Crystal, Symmetry, Case, Theory, Remark, Result
Pt2Si, I4/mmm, "(100) surface, 7.9 Å film", PBE, doubtful: it includes the strain energy of another functional's geometry, surface energy 1.47 J/m2
orthorhombic HfNbO8Ti2, Cmm2, -, PBE, -, largest spin moment on one atom 0.341 μB
monoclinic N4Ti3Zr, C2/m, -, RPBE, doubtful: it includes the strain energy of another functional's geometry, energy of formation -1.50 eV/atom
hexagonal tungsten mononitride (WN), P63mc, "(10-10) surface, 10.1 Å thick film", PBEsol, -, density of states within about 0.4 eV of the Fermi level 0.618 states/eV per atom
monoclinic PbS2Sn, C2/m, "(1 0 0) surface, 20.6 Å thick film", PET-OMat-S (machine-learned potential), -, surface energy 0.21 J/m2
monoclinic hafnia, P21/c, "(0 0 1) surface, 10.5 Å thick film", RPBE, doubtful: it includes the strain energy of another functional's geometry, surface energy 1.14 J/m2
trigonal MoN2V, P-3m1, "(10-10) surface, 4.8 Å thick film", PBEsol, -, surface energy 2.33 J/m2
B33 NiZr, Cmcm, "(0 0 1) surface, 8.0 Å thick film", PBEsol, -, work function 3.98 eV
orthorhombic AlB4Mg, Immm, "Ga_Al defect, substitution level 1/4", r2SCAN, -, density of states within about 0.4 eV of the Fermi level 0.134 states/eV per atom
orthorhombic Al2CdIn2MgS8, Imm2, -, HSE03, doubtful: it includes the strain energy of another functional's geometry, energy of mixing from MgCdIn4S8 and MgCdAl4S8 in the F-43m structure 17.84 meV/atom
tetragonal MnRbSb, P4/nmm, "(1 0 0) surface, 6.9 Å thick film", PBEsol, not the ground state, work function 2.16 eV
orthorhombic CK, Immm, "(1 0 0) surface, 11.7 Å thick film", PBE+D3, -, electron affinity 0.85 eV